Relaxed structures from a DFT study of an N vacancy near the interface of Al2O3 on Al0.25Ga0.75N(0001)

They can include metastable forms and reference structures, such as a clean host or a free molecule. Learned potentials proposed many of the starting structures, and made any amorphous part.

A periodic cell (Al142Ga112H8N149O158, charge +1), relaxed in HSE06:
569
Lattice="11.037 11.47 0 -11.92 11.47 0 -0.3357 -0.4538 23.5157" pbc="T T T"
N -8.434 12.359 0.023
N 3.042 12.357 0.019
N 5.13 14.649 0.048
N 2.528 4 0.127
N -0.532 4.796 0.122
N -3.64 5.496 0.074
N 0.794 10.094 0.067
N -3.201 13.875 0.135
N -6.373 14.642 0.095
N 2.082 15.469 0.119
N -0.977 16.266 0.108
N -4.086 16.966 0.085
N 0.354 21.561 0.069
N 0.352 1.684 0.208
N 4.704 6.29 0.213
N -4.563 8.598 0.189
N 6.915 8.584 0.195
N -0.098 13.159 0.208
N 8.278 13.868 0.16
N 4.264 17.762 0.207
N 1.729 7.083 0.287
N -1.445 7.849 0.331
N -7.537 9.333 0.255
N 3.942 9.33 0.257
N -2.374 10.934 0.33
N 9.108 10.919 0.332
N -5.393 11.638 0.325
N 6.088 11.631 0.325
N 1.287 18.553 0.283
N -1.89 19.306 0.331
Ga -4.6 15.177 0.393
Al -6.758 12.918 0.745
Al 4.726 12.929 0.73
Ga -9.745 13.65 0.731
Ga 1.736 13.652 0.725
Ga 6.901 15.19 0.69
Ga -1.009 3.008 0.757
Ga 4.305 4.475 0.785
Ga 1.215 5.257 0.809
Ga -1.914 6.003 0.812
Ga -4.945 6.765 0.781
Ga -8.92 10.623 0.762
Ga 2.56 10.626 0.761
Ga -0.528 11.342 0.808
Ga -1.445 14.487 0.752
Ga 3.874 15.935 0.767
Ga 0.778 16.726 0.801
Ga -2.347 17.465 0.81
Ga -5.397 18.233 0.79
Al 3.041 19.045 0.848
Ga -0.97 22.811 0.812
Al 3.478 7.579 0.851
Ga 0.348 8.356 0.856
Ga -2.819 9.098 0.9
Ga 8.661 9.093 0.902
Al -5.82 9.834 0.865
Al 5.658 9.834 0.865
Al -3.649 12.194 0.88
Al 7.835 12.189 0.885
Ga -0.093 19.822 0.854
N -0.968 2.972 2.71
N -4.962 6.802 2.737
N 3.396 7.558 2.739
N -8.93 10.675 2.724
N 2.543 10.669 2.722
N -6.74 12.881 2.688
N 4.719 12.862 2.675
N -9.769 13.642 2.705
N 1.693 13.643 2.702
N -1.447 14.451 2.706
N 6.949 15.197 2.69
N -7.582 15.956 2.742
N 3.865 15.961 2.728
N -5.393 18.231 2.745
N 2.949 19.033 2.735
N 1.244 5.301 2.762
N -1.871 6.018 2.766
N 0.387 8.31 2.796
N -2.764 9.106 2.817
N 8.716 9.084 2.818
N -5.824 9.899 2.75
N 5.656 9.879 2.752
N -0.542 11.377 2.751
N 10.942 11.371 2.754
N -3.696 12.194 2.76
N 7.793 12.151 2.763
N 0.785 16.772 2.756
N -2.334 17.46 2.765
N -0.062 19.773 2.795
Al 6.054 11.65 3.34
Al -5.423 11.654 3.349
Al -8.486 12.405 3.347
Al 2.99 12.403 3.338
Ga -6.261 14.669 3.342
Ga 5.19 14.663 3.32
Ga 2.101 15.447 3.346
Ga 0.357 1.699 3.358
Ga 2.548 3.972 3.355
Ga -0.533 4.749 3.383
Ga -3.653 5.504 3.358
Ga 4.744 6.287 3.367
Al 1.676 7.046 3.379
Ga -1.418 7.812 3.384
Ga -4.532 8.58 3.407
Ga 6.951 8.57 3.412
Ga -7.617 9.367 3.35
Ga 3.859 9.368 3.351
Ga 0.801 10.119 3.4
Ga -2.321 10.902 3.396
Ga 9.156 10.889 3.395
Ga -0.093 13.17 3.358
Ga 8.286 13.946 3.355
Ga -3.219 13.977 3.386
Ga -0.974 16.218 3.388
Ga -4.095 16.941 3.389
Ga 4.305 17.754 3.352
Al 1.234 18.514 3.375
Ga -1.864 19.273 3.387
Ga 0.36 21.586 3.399
N -5.4 11.649 5.244
N 6.075 11.647 5.24
N 0.31 1.722 5.314
N -2.699 2.475 5.313
N 2.544 3.976 5.302
N -0.553 4.707 5.341
N -3.671 5.544 5.311
N -6.688 6.314 5.309
N 4.791 6.316 5.317
N 1.661 7.036 5.276
N -1.448 7.841 5.333
N -7.642 9.388 5.299
N 3.834 9.388 5.3
N -10.657 10.126 5.343
N 0.819 10.13 5.344
N -2.313 10.845 5.345
N 9.169 10.836 5.346
N -8.517 12.369 5.259
N 2.956 12.369 5.254
N -0.138 13.196 5.312
N -3.145 13.952 5.329
N -6.269 14.687 5.287
N 5.199 14.683 5.278
N 2.098 15.447 5.297
N -0.996 16.177 5.343
N -4.114 17.007 5.326
N 1.219 18.505 5.273
N -1.89 19.303 5.334
N -4.494 8.563 5.356
N 6.985 8.557 5.358
Al -0.979 2.958 5.947
Ga -4.067 3.733 5.917
Ga 4.314 4.511 5.899
Ga -1.878 6.027 5.921
Al -4.951 6.805 5.91
Al 6.523 6.809 5.92
Ga -8.052 7.581 5.915
Ga 3.422 7.586 5.921
Ga 0.343 8.329 5.938
Al -2.748 9.087 5.931
Al 8.731 9.085 5.934
Ga -5.85 9.865 5.916
Ga 5.627 9.869 5.915
Al -8.931 10.63 5.926
Al 2.546 10.634 5.925
Ga -3.64 12.145 5.936
Ga 7.84 12.15 5.925
Ga -6.747 12.893 5.908
Ga 4.73 12.899 5.9
Ga 1.652 13.664 5.945
Ga -4.508 15.203 5.948
Ga 3.876 15.976 5.89
Ga -2.311 17.497 5.932
Ga -0.096 19.797 5.937
Ga -0.094 -0.081 5.963
Ga 2.091 2.192 5.951
Ga 1.218 5.255 5.953
Ga -0.535 11.391 5.965
Al -1.414 14.431 5.956
Ga 0.782 16.725 5.953
N 4.27 4.496 7.834
N -4.946 6.808 7.797
N 6.533 6.807 7.802
N -2.726 9.102 7.827
N 8.752 9.099 7.828
N -8.913 10.608 7.825
N 2.565 10.609 7.825
N 3.827 15.967 7.83
N -0.059 -0.05 7.919
N 2.057 2.229 7.924
N -0.981 2.906 7.857
N -4.042 3.701 7.869
N 1.251 5.227 7.926
N -1.861 6.013 7.862
N -8.047 7.623 7.867
N 3.431 7.624 7.87
N 0.347 8.317 7.886
N -5.894 9.878 7.861
N 5.584 9.877 7.861
N -0.5 11.421 7.92
N -3.636 12.178 7.888
N 7.842 12.176 7.883
N -6.76 12.917 7.854
N 4.717 12.916 7.85
N 1.615 13.699 7.921
N -1.422 14.377 7.861
N -4.483 15.172 7.886
N 0.809 16.697 7.926
N -2.303 17.482 7.867
N -0.094 19.786 7.884
Ga -6.721 6.299 8.414
Ga 4.756 6.301 8.418
Ga -4.517 8.618 8.438
Ga 6.961 8.621 8.441
Ga -6.296 14.705 8.448
Ga 5.185 14.706 8.438
Al 0.328 1.69 8.543
Al -2.731 2.45 8.458
Al 2.57 3.971 8.481
Ga -0.573 4.719 8.504
Ga -3.638 5.524 8.466
Ga 1.677 7.055 8.509
Ga -1.422 7.794 8.505
Al -7.623 9.378 8.468
Al 3.856 9.381 8.469
Ga -10.671 10.096 8.536
Ga 0.809 10.096 8.537
Ga -2.283 10.886 8.504
Ga 9.193 10.888 8.501
Ga -5.42 11.662 8.505
Ga 6.058 11.664 8.501
Ga -8.526 12.391 8.511
Ga 2.954 12.393 8.51
Al -0.11 13.16 8.546
Al -3.169 13.919 8.469
Al 2.131 15.441 8.479
Ga -1.011 16.19 8.51
Ga -4.079 16.997 8.477
Ga 1.238 18.525 8.508
Ga -1.862 19.266 8.508
N -2.702 2.472 10.341
N -6.708 6.279 10.334
N 4.77 6.28 10.335
N -3.14 13.941 10.347
N 2.653 3.981 10.391
N -3.667 5.537 10.415
N -4.538 8.699 10.371
N 6.939 8.7 10.374
N -7.624 9.414 10.363
N 3.855 9.416 10.365
N -2.262 10.885 10.449
N 9.216 10.885 10.447
N -6.316 14.741 10.379
N 5.163 14.741 10.375
N 2.212 15.451 10.39
N -4.108 17.009 10.421
N 0.303 1.683 10.493
N -0.603 4.7 10.475
N 1.694 7.029 10.481
N -1.416 7.761 10.451
N -10.628 10.045 10.5
N 0.851 10.045 10.502
N -5.457 11.676 10.464
N 6.021 11.678 10.462
N -8.552 12.362 10.478
N 2.927 12.363 10.479
N -0.135 13.153 10.495
N -1.042 16.171 10.478
N 1.254 18.499 10.48
N -1.857 19.232 10.452
Ga -4.073 3.717 10.917
Ga 1.234 5.201 10.891
Ga -4.513 15.187 10.917
Ga 0.796 16.671 10.891
Al -1.021 2.934 11.041
Al 4.384 4.563 10.986
Ga -4.973 6.867 10.958
Ga 6.504 6.869 10.961
Ga -7.981 7.597 10.97
Ga 3.496 7.6 10.971
Ga -2.73 9.108 11
Ga 8.748 9.109 11.001
Al -5.884 9.907 10.986
Al 5.595 9.91 10.987
Ga -6.796 12.982 11.025
Ga 4.684 12.985 11.026
Al -1.458 14.404 11.043
Al 3.944 16.032 10.986
Ga 2.084 2.23 11.063
Ga 0.34 8.256 11.144
Al -8.925 10.6 11.106
Al 2.554 10.603 11.111
Ga -3.637 12.159 11.059
Ga 7.841 12.161 11.056
Ga 1.646 13.701 11.067
Ga -0.1 19.726 11.144
Ga -1.94 6.012 11.169
Ga -11.979 11.287 11.182
Ga -0.498 11.287 11.185
Ga -2.379 17.483 11.171
H -3.6 12.191 12.598
H 7.88 12.189 12.595
O 1.154 4.99 12.72
O -4.872 7.35 12.722
O 6.606 7.35 12.724
O -6.146 9.905 12.725
O 5.335 9.909 12.727
O -4.58 14.835 12.747
O 6.897 14.837 12.749
O -7.177 16.234 12.748
O 0.72 16.459 12.721
O -7.597 7.478 12.772
O 3.883 7.481 12.772
O -2.402 8.96 12.821
O -7.178 13.489 12.842
O 4.301 13.49 12.846
O 4.296 16.229 12.752
O -2.844 20.429 12.822
O -1.072 2.978 12.868
O -8.887 10.784 12.902
O 2.594 10.79 12.907
O -1.508 14.447 12.868
O 1.877 2.426 12.986
O -2.472 6.114 13.005
O 0.239 7.875 13.046
O -0.237 10.73 12.991
O 1.44 13.897 12.991
O -2.91 17.585 13.004
O -0.2 19.344 13.046
O -0.68 22.197 12.989
Al -3.314 7.649 13.555
Al -6.226 14.852 13.618
Al 5.254 14.851 13.627
Al -3.756 19.118 13.556
Al 0.513 3.559 13.663
Al -6.15 8.292 13.691
Al 5.328 8.296 13.691
Al -3.156 14.316 13.742
Al 0.077 15.03 13.666
Al -2.721 2.85 13.751
Al 3.999 6.041 13.794
Al 0.838 6.372 13.783
Al -7.313 10.732 13.828
Al 4.169 10.736 13.833
Al 3.557 17.509 13.797
Al 0.402 17.842 13.783
Al -0.895 9.196 13.942
Al -1.339 20.662 13.943
Al -8.592 13.625 13.974
Al 2.89 13.627 13.983
Al -10.335 11.148 14.185
Al 1.145 11.152 14.191
O -0.364 5.363 14.602
O 2.414 6.169 14.645
O 8.259 12.749 14.626
O -3.218 12.751 14.625
O -0.799 16.828 14.597
O 1.974 17.638 14.651
Al -2.145 5.706 14.791
O -4.506 8.561 14.752
O 6.974 8.563 14.752
O -6.363 11.863 14.808
O 5.111 11.869 14.817
O -7.77 14.997 14.829
O 3.717 14.991 14.849
Al -2.578 17.177 14.786
O -6.368 6.78 14.912
O 5.11 6.779 14.912
O -7.231 9.305 14.864
O 4.25 9.306 14.864
O -1.885 7.6 14.989
O -8.806 12.147 14.982
O 2.667 12.153 14.994
O -2.89 15.426 15.041
O -2.316 19.072 14.986
O 0.451 0.796 15.07
O -2.447 3.956 15.052
O 0.754 9.646 15.124
O -1.992 10.192 15.115
O 9.487 10.193 15.116
O 0.006 12.266 15.075
O -5.224 14.378 15.076
O 6.261 14.379 15.083
O 0.312 21.115 15.123
Al -1.745 11.913 15.264
Al 9.735 11.915 15.26
O 0.841 3.352 15.398
Al -4.865 12.553 15.427
Al 6.612 12.553 15.435
O 0.4 14.818 15.403
O -3.951 5.85 15.536
O -4.387 17.327 15.524
Al -3.462 9.538 15.834
Al 8.015 9.543 15.837
Al -4.963 7.238 16.005
Al 6.517 7.24 16.001
Al -3.971 4.137 16.183
Al -4.409 15.61 16.161
Al -0.119 4.743 16.329
Al -7.392 12.213 16.339
Al -0.553 16.207 16.325
Al 2.361 6.345 16.415
O -4.195 11.009 16.402
O 7.281 11.009 16.407
Al 4.081 12.22 16.354
Al 1.92 17.812 16.421
Al 0.55 1.934 16.551
Al -7.446 9.023 16.551
Al 4.034 9.027 16.551
Al 0.11 13.396 16.561
Al -7.569 15.326 16.565
Al 3.916 15.322 16.59
O -8.961 8.096 16.733
O 2.521 8.096 16.731
O -1.158 1.282 16.783
O -1.728 5.692 16.827
Al 0.993 9.105 16.772
O -1.608 12.745 16.791
O -2.166 17.159 16.812
Al 0.552 20.575 16.77
O 0.751 6.133 16.877
Al -1.833 7.472 16.904
O 0.307 17.601 16.878
Al -2.271 18.941 16.9
O -3.489 8.175 16.98
O -5.762 12.8 17.027
O 5.717 12.802 17.035
O -3.926 19.644 16.978
O -8.1 13.729 17.106
O 3.379 13.728 17.14
O -6.166 7.945 17.223
O 5.316 7.948 17.221
O -5.99 15.892 17.195
O 5.493 15.881 17.234
O 3.272 5.105 17.284
O -0.667 8.77 17.301
O -7.524 10.657 17.295
O 3.957 10.656 17.299
O 2.833 16.578 17.293
O -1.108 20.241 17.303
O -0.201 3.411 17.555
O -0.653 14.88 17.555
O -2.983 3.702 17.669
O -3.431 15.175 17.659
Al -4.753 11.749 17.92
Al 6.727 11.752 17.929
Al -1.864 2.383 17.953
O -10.393 12.802 18.002
O 1.062 12.803 18.012
Al -2.312 13.856 17.95
O -9.914 9.804 18.363
O 1.567 9.801 18.363
Al -2.828 16.717 18.538
Al -2.401 5.245 18.56
O 8.051 12.57 18.649
O -3.443 12.578 18.656
Al -8.722 13.68 18.75
Al 2.825 13.704 18.818
O -1.753 7.122 18.869
Al -6.416 7.583 18.944
Al 5.065 7.589 18.94
O -2.195 18.571 18.858
Al -1.202 9.198 18.974
Al -6.04 16.031 18.993
Al -1.637 20.686 18.97
O -5.578 10.709 19.088
O 5.905 10.702 19.09
Al -10.399 11.379 19.108
Al 1.08 11.381 19.103
Al 5.446 16.015 19.052
O 2.099 3.591 19.212
Al 2.923 5.219 19.233
O -2.797 10.02 19.217
O 8.687 10.014 19.231
Al -7.399 10.569 19.206
Al 4.083 10.569 19.212
O -0.633 10.915 19.181
O 1.662 15.061 19.222
Al 2.483 16.69 19.244
O -1.075 22.4 19.181
Al 0.267 3.374 19.34
O 4.649 5.922 19.29
O -7.741 8.732 19.268
O 3.74 8.731 19.27
Al -0.165 14.823 19.334
O 4.205 17.391 19.307
O 1.684 6.561 19.365
O 1.24 18.034 19.362
O -0.922 2.064 19.484
O -0.841 4.846 19.503
Al 1.942 8.366 19.529
Al -2.076 11.85 19.548
O -8.526 11.999 19.471
O 2.954 11.992 19.473
O -1.38 13.532 19.487
O -7.133 14.672 19.49
O 4.343 14.665 19.535
O -1.281 16.305 19.508
O -4.405 16.592 19.548
Al 1.499 19.836 19.527
O -3.953 5.118 19.579
Al 9.403 11.864 19.571
Al -0.187 6.575 19.698
Al -4.375 9.604 19.724
Al 7.107 9.602 19.731
Al -0.627 18.043 19.689
O -4.994 8.017 19.813
O 6.485 8.013 19.817
O 0.116 8.428 19.962
O -0.331 19.9 19.956
O -10.338 11.126 21.023
O 1.138 11.121 21.021
O 0.545 3.534 21.223
O 3.052 5.028 21.17
O -7.5 10.534 21.192
O 3.979 10.529 21.194
O 6.266 13.472 21.23
O 0.098 14.989 21.22
O 2.596 16.509 21.177
O -9.438 8.591 21.347
O -2.637 11.99 21.282
O 8.842 11.996 21.296
O -5.211 13.528 21.268
Al -6.733 14.346 21.297
O 2.042 8.585 21.35
O -8.502 13.679 21.434
O 2.959 13.67 21.43
Al 4.777 14.326 21.42
O -6.136 16.148 21.434
O 5.343 16.149 21.429
Al -4.34 16.524 21.441
O -2.551 3.766 21.484
Al -3.897 5.043 21.516
O -0.672 6.287 21.463
O -4.254 9.677 21.497
O 7.23 9.667 21.504
Al 2.736 11.843 21.547
O -2.997 15.245 21.465
O -1.113 17.76 21.456
O -3.472 6.842 21.611
O -6.665 7.558 21.604
O 4.813 7.553 21.607
O -1.465 9.194 21.629
Al 0.468 9.517 21.628
Al -8.738 11.845 21.55
O -3.914 18.301 21.61
O -1.903 20.662 21.635
Al 0.027 20.987 21.632
Al -0.895 4.466 21.719
Al -3.564 13.503 21.722
Al 1.794 15.022 21.747
Al -1.33 15.941 21.696
Al 2.236 3.556 21.756
Al -4.865 7.991 21.756
Al 6.612 7.989 21.76
Al 7.881 13.508 21.779
Al 4.458 5.813 21.86
Al -7.816 8.923 21.901
Al 3.662 8.923 21.904
Al 4.019 17.281 21.853
Al -1.861 7.457 22.018
Al -2.741 10.388 22.024
Al 8.74 10.392 22.028
Al -2.301 18.927 22.018
H 0.01 1.208 22.705
H -0.435 12.687 22.704
H 1.36 6.656 22.784
H -5.708 11.157 22.817
H 5.779 11.158 22.816
H 0.924 18.124 22.78
